## CsFeSnS₄ (Cm), transition: Néel
r2SCAN+rVV10 fit to orders, mean field results
MFA antiferromagnetic transition temperature T_N by energy-mapping analysis: 1275 K

## RbMn2CuAs2 (I4/mmm), transition: Néel
r2SCAN+rVV10 fit to orders, mean field results
MFA antiferromagnetic transition temperature T_N by energy-mapping analysis: 1286 K

## Mn₂FeCl₆ (P4₂/mnm), transition: Néel
r2SCAN+U fit to orders, mean field results
MFA antiferromagnetic transition temperature T_N by energy-mapping analysis: 122 K

## Li₂MnSe₂ (Fdd2), transition: Néel
r2SCAN+rVV10 fit to orders results
MFA antiferromagnetic transition temperature T_N by energy-mapping analysis: 363 K
Curie-Weiss temperature from energy mapping: -385 K
width of the magnon spectrum from mapping the energies of magnetic orders onto a spin model: 38 meV
spin-wave speed c from a spin model fitted to the energies of magnetic orderings: 15.9 km/s

## CoF3 (C2/c), transition: Néel
r2SCAN+U fit to orders results
MFA antiferromagnetic transition temperature T_N by energy-mapping analysis: 523 K
Curie-Weiss temperature from energy mapping: -565 K
width of the magnon spectrum from mapping the energies of magnetic orders onto a spin model: 69 meV
spin-wave speed c from a spin model fitted to the energies of magnetic orderings: 22.7 km/s

## CsLiMn₂As₂ (P4mm), transition: Néel
r2SCAN+rVV10 fit to orders, mean field results
MFA antiferromagnetic transition temperature T_N by energy-mapping analysis: 1525 K

## Mg₄Co₂GeO₈ (I4/mmm), transition: Néel
r2SCAN+U fit to orders results
MFA antiferromagnetic transition temperature T_N by energy-mapping analysis: 299 K
Curie-Weiss temperature from energy mapping: -352 K
width of the magnon spectrum from mapping the energies of magnetic orders onto a spin model: 53 meV
spin-wave speed c from a spin model fitted to the energies of magnetic orderings: 19.3 km/s

## NaFeS₂ (P2₁/c), transition: Néel
r2SCAN fit to orders results
MFA antiferromagnetic transition temperature T_N by energy-mapping analysis: 2356 K
Curie-Weiss temperature from energy mapping: -2205 K
width of the magnon spectrum from mapping the energies of magnetic orders onto a spin model: 314 meV
spin-wave speed c from a spin model fitted to the energies of magnetic orderings: 96.9 km/s

## Tl₂NiMnCl₆ (P4/mmm)
r2SCAN+U+rVV10 fit to orders, mean field results
MFA antiferromagnetic transition temperature T_N by energy-mapping analysis: 399 K

## Fe₂ScF₉ (P-3m1)
r2SCAN+U fit to orders, mean field results
MFA antiferromagnetic transition temperature T_N by energy-mapping analysis: 335 K

## CsNaMn₂As₂ (P4/nmm), transition: Néel
r2SCAN+rVV10 fit to orders results
MFA antiferromagnetic transition temperature T_N by energy-mapping analysis: 1335 K
Curie-Weiss temperature from energy mapping: -2131 K
width of the magnon spectrum from mapping the energies of magnetic orders onto a spin model: 157 meV
spin-wave speed c from a spin model fitted to the energies of magnetic orderings: 47.6 km/s

## MnF (I4/mmm), transition: Néel
r2SCAN+U fit to orders, mean field results
MFA antiferromagnetic transition temperature T_N by energy-mapping analysis: 585 K